Simulation summary

Q: What does r2SCAN with HSE06 band edges give for As on O's site in tetragonal BaTiO3 (P4mm) (site 1b at 0.5 0.5 0.04) (remark: further charges may be stable; By its imaginary polar vibration the perfect crystal would distort at 0 K, and these numbers are for the undistorted form)?
A: The no. of unpaired electrons for defect charge +3 is 0.00, the no. of unpaired electrons for defect charge 0 is 1 and the no. of unpaired electrons for defect charge -1 is 0.00.